First-principles data

r2SCAN+SOC predicts that tetragonal Y₄Au₃Zn (space group P4/mmm, tetragonal) ((001) in-plane biaxial strain of -3%) has a V/N of 22.2 A^3/atom.